Simulation summary

formula  case  theory  remark  result
H2 on unpassivated, bare Ir(111)  coverage 0.98 per nm², reacted: split into 2 × H (on Ir), 1 H-H bond opened  r2SCAN+rVV10  this method missed its lab check; other products may be lower  reactive adsorption energy E_ads vs. gas-phase adsorbate (more negative = stronger binding) -0.97 eV
the reaction CH3CHC(O)CHC* → CH3CC(O)CHC* + H* on Ru(0001)  -  rev-vdW-DF2  this method missed its lab check  energy barrier for the surface reaction from the adsorbed initial state 0.75 eV
amorphous Si3N4 with 4.3 NH2 and 4.3 NH per nm²  reaction N-H* + MoO2(acac)2 → N-MoO2(acac)* + Hacac (MoO2(acac)2 = bis(acetylacetonato)dioxomolybdenum), 2.33 nm² cell  HSE06-D3(BJ)//r2SCAN+rVV10  r2SCAN+rVV10 missed its lab check on barriers; a lower path may exist; its edge-sharing tetrahedra may be unusually reactive; one patch of a glass that a learned potential made; the slab has a lower form  activation barrier from the adsorbed state 0.66 eV; transition-state energy referenced to the reactants at infinite separation -0.70 eV
gaseous InMe3(NH3)  name: amminetrimethylindium  CCSD(T)//ωB97X-D3(BJ)  not checked against measurements  vertical ionization energy 8.50 eV; adiabatic ionization energy (AIE) 7.52 eV